Computed values

r²SCAN+rVV10 run on clean C54 TiSi2(001) surface, surface Ti atom (bonded to 6 Si, and to 2 F of the adsorbate; level with the adsorbate-free surface's top heavy atom) beside intact adsorbed MoF6, surface coverage 0.64 nm⁻² (remark: the thin slab distorts; the surface is metastable, as it has a lower form; partly dissociated, with a bond stretched by over 18%; at best metastable, as a reacted form is lower; a bond of the surface opens) finished: smallest bond length d(Ti–Si) = 2.58 Å, d_max(Ti–Si) = 2.89 Å, shortest Ti–F bond length to the adsorbate = 1.98 Å, distance from Ti to its farthest bonded F neighbour in the adsorbate = 2.03 Å